compound  space group  case  functional  remark  result
rhombohedral AgTaO3  R3c, no. 161  -  r²SCAN  -  ⟨V_Bader⟩(Ag) 16.4 Å^3; ⟨V_Bader⟩(Ta) 8.8 Å^3; ⟨V_Bader⟩(O) 11.8 Å^3
P1 Sc1 Ti1  P4/nmm, no. 129  -  r²SCAN  -  electric field gradient V_zz at Sc -2.76 ×10²¹ V/m²; asymmetry parameter of the electric field gradient at Sc 0.00; abs(C_Q) for Sc 14.7 MHz; Sc NQR frequency ν_NQR (highest line) 3.14 MHz; electric field gradient V_zz at Ti 0.96 ×10²¹ V/m²; asymmetry parameter of the electric field gradient at Ti 0.00
Co1 Ir2 Ni8  C2/m, no. 12  Mössbauer signal from 193Ir nuclei  r²SCAN  -  Ir IS vs. Ir metal 0.77 mm/s
C10H17N3O5  P-1, no. 2  -  r²SCAN+rVV10  -  electron DOS mass m_de 6.8 m₀; effective density of states for electrons at room temperature 4.5e+20 per cm³; gap to the next-higher conduction band 0.25 eV; effective mass of holes 49 m₀; density of states effective mass of holes 19 m₀; effective density of states in the valence band at room temperature 2e+21 per cm³
Cu2 Ge1 Sn1 Y2  P3m1, no. 156  -  r²SCAN  -  interband contribution to ε_2 at 0.5 eV 1.7; interband contribution to ε_2 at 0.75 eV 11; interband contribution to ε_2 at 1 eV 15; interband contribution to ε_2 at 1.25 eV 14; interband contribution to ε_2 at 1.5 eV 18; interband contribution to ε_2 at 2 eV 41
La2 Mg15 Sc2  R-3m, no. 166  -  r²SCAN  -  magnetisation μ_0M 0.037 T; spin polarization at the Fermi level 7 %
Cr1 Ni3 O16 P4  Pm, no. 6  -  r²SCAN+U  -  mean Bader charge on nickel atoms 1.51 e; mean Bader charge on chromium atoms 2.12 e; mean Bader charge on phosphorus atoms 3.86 e; mean Bader charge on oxygen atoms -1.38 e
Ag3 Au2 Mg2  C2/m, no. 12  -  r²SCAN  metallic, and in good metals electrons carry most of the heat  Pugh ratio (K/G) 3.11; longitudinal sound velocity 3.64 km s⁻¹; shear sound velocity 1.73 km s⁻¹; mean acoustic wave velocity 1.95 km s⁻¹; characteristic Debye temperature Θ 223 K; minimum lattice thermal conductivity 0.59 W/mK
In1 Pt6 Sc12  Im-3, no. 204  -  r²SCAN  -  electric field gradient V_zz at Sc 1.95 ×10²¹ V/m²; asymmetry parameter of the electric field gradient at Sc 0.05; abs(C_Q) for Sc 10.4 MHz; Sc NQR frequency ν_NQR (highest line) 2.22 MHz; electric field gradient V_zz at In 0.00 ×10²¹ V/m²
Sr2IrSi2  C2/m  -  r²SCAN  -  color coordinate L* 71; colour parameter a* -1; yellowness (b*) 1; chroma C* 2
Tl2HgGeSe4  I-42m  -  r²SCAN+rVV10  -  germanium 4s band centre (filled states only, valence band top at zero) -9.73 eV; germanium 4p occupation number per atom 2.2; selenium 4p occupation number per atom 4.5; selenium 4p band centre (filled states only, valence band top at zero) -2.49 eV
O3 Se1 Sr1  Pnma, no. 62  -  HSE06  -  calculated band gap 5.32 eV